compound, functional, remark, result
"hydroxylated β-Ga2O3(010), with 5.8 terminal OH and 5.8 bridging OH per nm²", HSE06//r2SCAN+rVV10, "a thin slab's edges, which may be those of its other face", valence band edge position vs. vacuum -7.78 eV; absolute CBM position (vacuum level at 0) -3.09 eV
free-standing monolayer WSe2 (2H) under 2% biaxial compression, r2SCAN+rVV10, such values missed their lab check, valence band edge position relative to vacuum -5.26 eV
free-standing monolayer antimonene (buckled honeycomb), DFT-HSE06, such values missed their lab check, valence band edge position relative to vacuum -5.24 eV
"Si(111), with one F on each top Si atom", r2SCAN+rVV10, "an idealized termination; a thin slab's edges, which may be those of its other face", valence band edge position vs. vacuum -6.68 eV; absolute CBM position (vacuum level at 0) -5.53 eV